Computed values

crystal	system	theory	remark	additional specific resistance due to the solute [fΩ m²]	resistance-area product [fΩ m²]	mean probability of electron backscattering at the interface [%]	Landauer–Büttiker conductance per unit area [×10¹⁵ S/m²]
B at the Σ19 (331)[1-10] symmetric tilt grain boundary in fcc Cu	interstitial, 3.59 solute atoms per nm²	LAK + Landauer transport	the same calculation in r2SCAN missed its lab check on pure metals' clean boundaries; may not be converged	0.047	0.311	26.4	0.8497
boron at a Σ3 (110) twist grain boundary in body-centered cubic tungsten	interstitial, 1.17 solute atoms per nm²	PBEsol + Landauer transport	the same calculation in r2SCAN missed its lab check on pure metals' clean boundaries; the functionals differ widely on the added resistance; may not be converged	-0.080	1.27	52.9	0.4166